Computed values

Formula; System; Functional; Remark; Result
low quartz (silicon dioxide); complex of F incorporated on the O sublattice and H in an interstitial position, charge 0, atom: Si with 1 H at 1.44 Å and 3 O at 1.60 to 1.63 Å, 1.4 Å from the defect; r2SCAN meta-GGA; -; "ground-state q_Bader(Si) 3.10 e; defect-induced change in the Bader charge on silicon -0.13 e"
the reaction Al(CH3CH(CH2)CH3)2(Me-amd)* → Al(CH3CH(CH2)CH3)(Me-amd)* + CH3CH(CH2)CH3* on Al-terminated θ-CuAl2(001); Me-amd: N,N'-dimethylacetamidinate; optB88-vdW//rev-vdW-DF2; the same calculation in rev-vdW-DF2 missed its lab check; "activation energy from the adsorbed reactant 0.78 eV; saddle-point energy with respect to the gaseous reactant -1.34 eV"
gaseous Bi(NH2)3; name: triamidobismuth; B2GP-PLYP-D3(BJ)//ωB97X-D3(BJ); "not checked against measurements; the ion is at best metastable"; E(neutral) − E(anion) at the anion's equilibrium geometry 0.89 eV
the reaction TiCl2* → TiCl* + Cl* on N/Ti-terminated TiN(100); -; rev-vdW-DF2; the saddle has no imaginary mode on a rigid slab; "d(Ti–Cl) at the transition state for the bond being cleaved 4.03 Å; net Bader charge on the adsorbate in the activated complex -0.36 e; ZPE difference between transition state and initial state -0.02 eV"